First-principles data

TiV5Mo6 [Immm] by DFT-r2SCAN => computed band gap 0.00 eV
Na3Tb2YTe6 [C2/m] by DFT-HSE06 (remark: 4f levels left out) => computed band gap 1.78 eV
Sc5Rh4Al [P4/mmm] by DFT-r2SCAN => computed band gap 0.00 eV
Ag12Ga6Sn [R-3] by DFT-r2SCAN => computed band gap 0.00 eV